{"compound": "GeSiCSn", "space_group": "P3m1", "system": "(11-20) surface, 5.6 Å film", "method": "DFT (PBE)", "surface energy [J/m²]": 0.96}
{"compound": "(11-20)-oriented rhombohedral Al2PAs surface", "space_group": "No. 160", "system": "3.9 Å thin film", "method": "r2SCAN meta-GGA", "remark": "doubtful: it includes the strain energy of another functional's geometry", "surface energy [J/m²]": 0.75}
{"compound": "(010)-oriented orthorhombic HfSiO4 surface", "space_group": "No. 65", "system": "13.0 Å thin film", "method": "DFT-LDA", "remark": "doubtful: it includes the strain energy of another functional's geometry", "surface energy [J/m²]": 1.65}
{"compound": "(001)-oriented perovskite MgGeO3 surface", "space_group": "No. 62", "system": "9.9 Å thin film", "method": "DFT-LDA", "surface energy [J/m²]": 1.68}
{"compound": "(001)-oriented monoclinic Fe2Pt3Ni surface", "space_group": "No. 10", "system": "13.2 Å thin film", "method": "SevenNet-0 (machine-learned potential)", "surface energy [J/m²]": 1.30}
{"compound": "IrRhAl2", "space_group": "P4/mmm", "system": "(110) surface, 6.3 Å film", "method": "r2SCAN meta-GGA", "surface energy [J/m²]": 2.13}
{"compound": "(10-10)-oriented rhombohedral ScInF6 surface", "space_group": "No. 148", "system": "4.9 Å thin film", "method": "r2SCAN meta-GGA", "remark": "doubtful: the cells may differ in a second way, such as a distortion that only some of them made, so their differences needn't come from the stated change", "surface energy [J/m²]": 0.58}
{"compound": "In3Ga2P2As3", "space_group": "R3m", "system": "(11-20) surface, 8.2 Å film", "method": "r²SCAN+D4", "remark": "doubtful: it includes the strain energy of another functional's geometry", "surface energy [J/m²]": 0.70}